Computed values

crystal  case  functional  remark  oxygen K-shell absorption cross-section σ at the spectrum's only peak [Mb]
amorphous InGaZnO4 of low density (4.75 g/cm³)  O atom (neighbours Ga at 1.82 Å (which has 4 O), Ga at 1.83 Å (4 O); 3.11 Å from the defect) at an O vacancy (charge 0; the missing O was bonded to 2 In, 1 Ga and 1 Zn; nearest metals Ga at 2.0 Å, Zn at 2.5 Å, In at 2.6 Å, In at 2.9 Å and Zn at 3.3 Å), 1 eV broadening, energy scale calibrated to ZnO's measured peak  LAK with a full core hole on r2SCAN geometries  not checked against measurements; a learned potential made the glass  1.01